{"formula": "In3NPAs", "sg": "P3m1, No. 156", "case": "at 4 GPa", "xc": "DFT-LDA", "density of states within about 0.2 eV of the Fermi energy [states/eV per atom]": 0.116}
{"formula": "FeGe", "sg": "Pm-3m, No. 221", "xc": "DFT (r2SCAN)", "density of states within about 0.4 eV of the Fermi energy [states/eV per atom]": 0.411, "frequency of the highest optical mode at Γ in the computed cell [1/cm]": 299.7}
{"formula": "Ag4Al", "sg": "I4/m, No. 87", "xc": "hybrid DFT (HSE06)", "density of states within about 0.4 eV of the Fermi energy [states/eV per atom]": 0.253}
{"formula": "InB5Sb6", "sg": "P3m1, No. 156", "xc": "PET-OMAD-S (machine-learned potential)", "softest optical mode frequency at q = 0 (negative if unstable) [1/cm]": 28.47}
{"formula": "V2Ir3Mg", "sg": "P4/mmm, No. 123", "xc": "DFT (r2SCAN)", "ρλ along the c-axis [10⁻¹⁶ Ω m²]": 13.20}
{"formula": "Cs2NaInBr3Cl3", "sg": "Fmm2, No. 42", "xc": "DFT (r2SCAN)", "calculated density [g/cm3]": 3.861, "avg. NN distance r_NN [Å]": 2.850, "lattice parameter a [Å]": 10.60, "unit-cell parameter b [Å]": 11.15, "c-axis lattice parameter [Å]": 10.91, "average nearest-neighbor distance around Cl (CN = 2) [Å]": 2.650}
{"formula": "WInO4", "sg": "P21/c, No. 14", "case": "-3.6% [100] uniaxial strain", "xc": "DFT (r2SCAN)", "distance from O to its farthest first-shell neighbor [Å]": 2.170, "average transverse strain [%]": 1.224}
{"formula": "SrCaSF2", "sg": "I4mm, No. 107", "case": "1/1 SL", "xc": "r2SCAN+D4", "cell volume per atom [Å³/atom]": 17.8}